First-principles data

1. PbSi5C6 [P31m]: GFN1-xTB (tight binding) volume 12.0 Å³/atom
2. WMoS2Se2, nanosheet, in-plane strain: +0.75%, biaxial: Stillinger-Weber (force field) elastic strain energy 1.494 meV per atom, average in-plane stress σ2D (+ tensile, − compressive) 1.047 N/m
3. Ag3Se2 [P-421m]: r2SCAN volume 23.0 Å³/atom
4. trigonal HfSnS4 [P3m1]: LDA+SOC harmonic average of the effective mass of holes over crystal directions 0.356 m_0
5. Mg2TiO4 [P4122], -1.5% biaxial strain in the (001) plane: PET-OMat-S (machine-learned potential) volume 10.9 Å³/atom
6. BaSrTi2O6 [Fm-3m]: CHGNet 0.3.0 (machine-learned potential) lowest ω_opt(Γ) (< 0 if imaginary) -176.9 cm-1
7. NbVO5 [Cm], +6.75% shear strain between [010] and [100]: PBE elastic strain energy 5.211 meV per atom, shear stress σs 1.866 GPa
8. tetragonal Li2TaNbO6 [I4mm], -0.75% isotropic strain within the (001) plane: PET-OMat-S+D3(BJ) (machine-learned potential) volume 12.6 Å³/atom